When a nanosheet of PdNb$_2$O$_3$S$_3$ in #8 (1 layer) is calculated with PBE+D3(BJ), the density of states within about 0.2 eV of the Fermi level is 0.133 states/eV per atom.

When FeB-type titanium monosilicide (010) (7.3 Å film) is calculated with GGA-PBE, the density of states within about 0.2 eV of the Fermi level is 0.698 states/eV per atom.